DFT results

zinc monoxide, Cr substituting for Zn, charge +1, spin 3/2, about Cs symmetry by PBEsol on HSE06 geometries -> net spin magnetization summed over all Cr sites 2.58 electrons, net spin magnetization summed over all O sites 0.27 electrons, net spin magnetization summed over all Zn sites 0.16 electrons